Computed values

CaH₂O₂, ultrathin sheet, in-plane ε_xx = ε_yy = +1.5% by PBE => minimum optical phonon frequency ω_min at the Γ point (imaginary modes negative) 226.4 cm-1
Ba₂ZnTeO₆ in Fm-3m, no. 225, +2% biaxial strain parallel to (001) by PET-OMAD-S (machine-learned potential) (remark: without LO-TO splitting) => highest Γ-point phonon frequency 655 cm-1
Co₃NiSi₈ in C2/m, no. 12 by PBE => unit-cell parameter a 12.63 Å, lattice constant b 3.804 Å, lattice parameter c 6.584 Å, crystallographic density D_x 4.905 g/cc, ⟨d_NN⟩ 2.319 Å, lattice parameter β (conventional cell) 100.1 °
BiSbTe3, sheet, +0.75% uniaxial strain in its plane, at right angles to a shortest lattice vector by TPSS => EA 4.32 eV